DFT results

## diamond-cubic Ge, Ga(Ge)–S(Ge) complex, at the measured lattice, charge 0, spin 1/2, about C3v symmetry, nucleus: S with 3 Ge at 2.48 to 2.49 Å and 1 Ga at 2.52 Å, part of the defect, 2.48 Å from the atom with the most spin
r²SCAN on HSE06 geometries results
remark: the cell is far too small for this state; sensitive to the k-mesh
C_Q(³³S): 9.20 MHz
integrated spin magnetization in the atom's Voronoi volume: 0.056 electrons

## wurtzite GaN [P63mc], Mn on Ga's site next to S on N's site, charge +1, spin 2, about Cs symmetry, nucleus: S with 3 Ga at 2.24 to 2.26 Å and 1 Mn at 2.34 Å, part of the defect, 2.34 Å from the atom with the most spin
r²SCAN on HSE06 geometries results
C_Q(³³S): 4.09 MHz
integrated spin magnetization in the atom's Voronoi volume: 0.082 electrons

## baddeleyite-type HfO2, S(O)–W(Hf) complex, charge +1, spin 1/2, on the O site with 4 Hf at a mean 2.20 Å, about C1 symmetry, nucleus: S with 1 W at 2.27 Å and 3 Hf at 2.44 to 2.50 Å, part of the defect, 2.27 Å from the atom with the most spin
HSE06 hybrid DFT results
C_Q(³³S): -9.59 MHz
η_Q: 0.43
integrated spin magnetization in the atom's Voronoi volume: 0.032 electrons
s-orbital spin population in the atom's PAW sphere: -0.002 electrons
site-projected net spin of p character (PAW sphere): -0.001 electrons
d-orbital spin population in the atom's PAW sphere: 0.010 electrons

## cubic GaAs, S(As)–Va(Ga) complex, charge -1, spin 1/2, about Cs symmetry, nucleus: S with 3 Ga at 2.37 Å, part of the defect, 3.93 Å from the atom with the most spin
r²SCAN on HSE06 geometries results
C_Q(³³S): 19.3 MHz
integrated spin magnetization in the atom's Voronoi volume: 0.004 electrons

## wurtzite ZnO [P63mc], S on O's site, charge +1, spin 1/2, about C1 symmetry, nucleus: S with 4 Zn at 2.26 to 2.28 Å, part of the defect and with the most spin
DD-PBE0 on HSE06 geometries results
remark: this charge is never the stable one; not fully relaxed; probably depends on the cell's size; sensitive to the k-mesh
C_Q(³³S): -19.5 MHz
integrated spin magnetization in the atom's Voronoi volume: 0.276 electrons

## wurtzite AlN [P6_3mc, #186], C(N)–S(N) complex, charge +1, spin 1/2, about Cs symmetry, nucleus: S with 4 Al at 2.21 to 2.30 Å, part of the defect, 2.96 Å from the atom with the most spin
r²SCAN on HSE06 geometries results
C_Q(³³S): -3.99 MHz
integrated spin magnetization in the atom's Voronoi volume: 0.075 electrons

## alpha-quartz SiO2 [P3_221, #154], S(O)–O(i) complex, charge +1, spin 1/2, about C1 symmetry, nucleus: S with 1 O at 1.57 Å and 1 Si at 2.17 Å, part of the defect and with the most spin
PBEsol on HSE06 geometries results
remark: the sign means little, as η is near 1
C_Q(³³S): 35.3 MHz

## cubic GaP, S(P)–Va(Ga) complex, charge 0, spin 1, about C3v symmetry, nucleus: S with 3 Ga at 2.35 Å, part of the defect, 3.81 Å from the atom with the most spin
PBEsol on HSE06 geometries results
C_Q(³³S): 16.5 MHz
integrated spin magnetization in the atom's Voronoi volume: 0.010 electrons